Simulation summary

With ωB97X-D3(BJ), we obtain for the product complex of the gas-phase protolysis Rh(Me-amd)(CO)2 + CH3SH → Rh(CH3S)(CO)2 + HMe-amd (singlet; HMe-amd: N,N'-dimethylacetamidine, Me-amd: N,N'-dimethylacetamidinate) a rhodium–nitrogen distance for the bond that the reaction cleaves of 2.11 Å, a Rh–N Mayer BO (bond cleaved in the reaction) of 0.36, a hydrogen–sulfur distance for the bond that the reaction cleaves of 2.91 Å, a H–S Mayer BO (bond cleaved in the reaction) of 0.02, a rhodium–sulfur distance for the bond that the reaction forms of 2.31 Å and a MBO(Rh–S) for the bond formed during the reaction of 0.87.

Calculations on the reactant complex of the gas-phase ligand exchange Rh(Me-amd)(CO)2 + Al(CH3)3 → Rh(CH3)(CO)2 + Al(Me-amd)(CH3)2 (singlet; Me-amd: N,N'-dimethylacetamidinate) with ωB97X-D3(BJ) yield a rhodium–nitrogen distance for the bond that the reaction cleaves of 2.07 Å, a Rh–N Mayer BO (bond cleaved in the reaction) of 0.73, an aluminum–carbon distance for the bond that the reaction cleaves of 1.98 Å, an Al–C Mayer BO (bond cleaved in the reaction) of 1.04, a rhodium–carbon distance for the bond that the reaction forms of 3.51 Å and a MBO(Rh–C) for the bond formed during the reaction of 0.00.